* CsCl-type LaAg [Pm-3m], In substituting for Ag, 1 in 16: GGA-PBEsol electronic density of states near the Fermi level (within about 0.4 eV) 1.080 states/eV per atom
* monoclinic RhAsP (110) surface [P2$_1$/c, #14], film thickness 8.0 Å: rev-vdW-DF2 vacuum work function 4.8 eV
* triclinic Hf$_3$Ge [P1, #1], neutral vacant Hf site (next to 3 Ge and 10 Hf), 32-atom host supercell: r2SCAN-L electronic density of states near the Fermi level (within about 0.4 eV) 0.880 states/eV per atom
* tetragonal Zr$_4$PdAg [P4/mmm, #123], neutral vacant Zr site (13-fold site), 24-atom cell, chemical potentials of the pure elements: GGA-PBEsol defect formation energy 3.1 eV
* tetragonal NbW$_7$ [P4/mmm, #123], substitutional Hf on the Nb site, substituted fraction x = 1/4: r2SCAN+rVV10 electronic density of states near the Fermi level (within about 0.4 eV) 0.375 states/eV per atom
* orthorhombic Ti$_5$Si$_2$Bi [Fmmm, #69], substitutional Al on the Si site, substituted fraction x = 1/8: r²SCAN electronic density of states near the Fermi level (within about 0.4 eV) 0.999 states/eV per atom
* TlInCuCl2Br2 [Cmcm]: GGA-PBEsol mass density 5.769 g/cm3, mean nearest-neighbour (NN) spacing 2.649 angstrom, lattice parameter a 6.647 angstrom, b 15.92 angstrom, c 6.673 angstrom, mean nearest-neighbour (NN) distance of thallium for a coordination number of 9 3.278 angstrom
* monoclinic RbBr$_2$Cl (010) surface [Cm, #8], film thickness 5.1 Å: r²SCAN (remark: doubtful: it includes the strain energy of another functional's geometry) surface energy γ 0.1 J/m2
* rhombohedral Rh$_2$ZnSn$_4$ [R-3m, #166], neutral interstitial Sn, 28-atom host supercell: r²SCAN largest host-atom relaxation distance 2.681 angstrom
* tetragonal Sr$_6$Sb$_3$O$_2$ (101) surface [I4/mmm, #139], film thickness 4.9 Å: HSE calculated electronic band gap 0.0 eV
* tetragonal ordered Mg$_{0.5}$Cd$_{0.25}$Zn$_{0.25}$O (100) surface [I-42m, #121], film thickness 11.8 Å: HSE calculated smallest valence-to-conduction band gap at the same k-point 1.046 eV
* rhombohedral Ti$_3$TaC$_2$ [R-3m, #166], neutral vacant C site (next to 2 Ta and 4 Ti), 24-atom host supercell: r²SCAN electronic density of states near the Fermi level (within about 0.4 eV) 0.683 states/eV per atom